Computed values

* gaseous Sb(CF3)3, name: tris(trifluoromethyl)antimony: PBE0-D3(BJ)//ωB97X-D3(BJ) (remark: not checked against measurements) vertical ionization energy 10.63 eV, adiabatic ionization energy 9.84 eV, vertical electron affinity 0.35 eV, adiabatic electron affinity 1.32 eV, anion vertical detachment energy 3.03 eV
* Rh(111) (clean surface), C atom (bonded to 3 H and C; 3.4 Å above the adsorbate-free surface's top heavy atom; one of 3 alike) of intact adsorbed Si(OEt)4, coverage 1.01 per nm²: r2SCAN ΔSCF on r2SCAN+rVV10 geometries (remark: its lab check passed, but had no case like this; the hole is probably overscreened in this small cell) core-level C 1s binding energy (from the Fermi level, calibrated to one measured line) 285.17 eV
* tetragonal (P42/nmc) HfO2 with B on 12.5% of the cation sites and compensating vacancies on 3.12% of the O sites, stress-free, one quasi-random Hf28B4O62 cell: HSE06 on r2SCAN+rVV10 geometries (remark: not checked against measurements; the tetragonal cell is distorted, and is tetragonal only on average) calculated band gap (counting any defect levels) 5.01 eV
* α-quartz SiO2, boron on the silicon site neighboring nitrogen on the oxygen site, charge +1, C1 symmetry, local vibrational mode: the 2nd highest of 3: DFT (r2SCAN) (remark: its lab check passed, but had no case like this; may lie within the host's longitudinal optical band) harmonic wavenumber 1293 cm-1, harmonic wavenumber (¹⁰B in place of ¹¹B at the defect's B) 1313 cm-1, harmonic wavenumber (¹⁵N in place of ¹⁴N at the defect's N) 1291 cm-1